SrMgAg2Zn2 in P-3m1, #164 was studied in HISS, where its density of states within about 0.2 eV of the Fermi energy equals 0.372 states/eV per atom.
Sc6AlGaN2 in Fm-3m, #225 was studied in PBEsol, where its density of states within about 0.2 eV of the Fermi energy equals 0.458 states/eV per atom.
YVN2 in R-3m (on the lattice of YTaN2) was studied in PBEsol, where its density of states within about 0.2 eV of the Fermi energy equals 0.562 states/eV per atom, its ⟨v_F⟩ equals 2.644 10⁵ m/s, its Drude ħω_p (rms average over x, y and z) equals 3.203 eV, its in-plane Drude plasma frequency equals 3.402 eV, its c-axis Drude plasma frequency equals 2.762 eV and its mean ρ_0 × λ over crystal directions equals 14.30 10⁻¹⁶ Ω m².
TiNiCuAl in F-43m, #216 was studied in MS2, where its density of states within about 0.2 eV of the Fermi energy equals 0.494 states/eV per atom and its ⟨v_F⟩ equals 3.368 10⁵ m/s.
PdPtSe2 in Pmmm, #47 (at the lattice parameters of PdPtS2) was studied in r²SCAN, where its density of states within about 0.2 eV of the Fermi energy equals 0.041 states/eV per atom.
Within AM05, Mg3Cu2Zn in Cmmm, #65 (at the lattice parameters of Mg3Au2Zn) is found to have a density of states within about 0.2 eV of the Fermi energy of 0.311 states/eV per atom.
Sc2Ni2Ge in Immm, #71 ((010) biaxial strain, ε = +2%) was studied in LDA, where its density of states within about 0.2 eV of the Fermi energy equals 0.690 states/eV per atom, its elastic strain energy equals 8.512 meV/atom and its mean in-plane stress (negative in compression) equals 4.572 GPa.
Within PBEsol+D3(BJ), SnSTe in P6_3mc, #186 (under uniaxial strain of +2% in the [1-100] direction, other dimensions fixed) is found to have a density of states within about 0.2 eV of the Fermi energy of 0.278 states/eV per atom.
Within MS2, Ca4Au in Pm-3m, #221 is found to have a density of states within about 0.2 eV of the Fermi energy of 0.995 states/eV per atom.
Ag2CuGeS4 in I-4, #82 (at the lattice parameters of Ag2CuSiS4) was studied in r2SCAN+SOC, where its density of states within about 0.2 eV of the Fermi energy equals 0.693 states/eV per atom.
HfReSi in P-62m, #189 was studied in BLYP, where its density of states within about 0.2 eV of the Fermi energy equals 0.266 states/eV per atom.
Within HSEsol, Zn3SnSeTe3 in P4/mmm, #123 is found to have a density of states within about 0.2 eV of the Fermi energy of 0.187 states/eV per atom.
Ca2PtP in Amm2, #38 was studied in HSE06, where its density of states within about 0.2 eV of the Fermi energy equals 0.453 states/eV per atom, its ⟨v_F⟩ equals 3.958 10⁵ m/s, its arithmetic mean of the Voigt and Reuss shear moduli equals 30.94 GPa, its Hill-averaged Young's modulus equals 79.69 GPa, its Voigt-Reuss-Hill Poisson ratio ν_VRH equals 0.288 and its aggregate compressional wave velocity V_P equals 4.358 km/s.
Within PBEsol, NbVW in P-3m1 (+1.8% shear strain between [0001] and [1-100]) is found to have a density of states within about 0.2 eV of the Fermi energy of 1.082 states/eV per atom, an elastic strain energy of 0.887 meV/atom and a stress in shear of 1.113 GPa.
Ti3ZnN in P6_3/mmc, #194 was studied in HSE06, where its density of states within about 0.2 eV of the Fermi energy equals 0.259 states/eV per atom.
Within HISS, Rh3AsP in I2_12_12_1, #24 ((100) biaxial strain, ε = +2.4%) is found to have a density of states within about 0.2 eV of the Fermi energy of 0.313 states/eV per atom, an elastic strain energy of 17.32 meV/atom and a mean in-plane stress (negative in compression) of 7.800 GPa.
Within LAK, LaPdSi in P6_3/mmc, #194 is found to have a density of states within about 0.2 eV of the Fermi energy of 0.784 states/eV per atom.
Within PBEsol, PdZn2 in P-3m1, #164 is found to have a density of states within about 0.2 eV of the Fermi energy of 0.343 states/eV per atom and a ⟨v_F⟩ of 8.548 10⁵ m/s.
Within WC, ZrNb2N in P4/nmm, #129 (remark: doubtful: the average over energy may be far from the value at the Fermi level itself, and can even change the other way) is found to have a density of states within about 0.2 eV of the Fermi energy of 0.739 states/eV per atom.
Within HSE06, CsAs in Cmcm, #63 is found to have a density of states within about 0.2 eV of the Fermi energy of 0.370 states/eV per atom.
Within WC, BaLaPd2 in P4/mmm, #123 is found to have a density of states within about 0.2 eV of the Fermi energy of 0.560 states/eV per atom and a ⟨v_F⟩ of 4.616 10⁵ m/s.
Within r²SCAN, Sc3Cu2Zn3 in P-62m, #189 (at the lattice parameters of Sc3Pd2Zn3) is found to have a density of states within about 0.2 eV of the Fermi energy of 0.820 states/eV per atom.
cubic perovskite BaNbO3 was studied in HSE06, where its density of states within about 0.2 eV of the Fermi energy equals 0.202 states/eV per atom.
W4GaGeC2 in P-6m2, #187 (at the lattice parameters of V4GaGeC2) was studied in rSCAN, where its density of states within about 0.2 eV of the Fermi energy equals 0.449 states/eV per atom.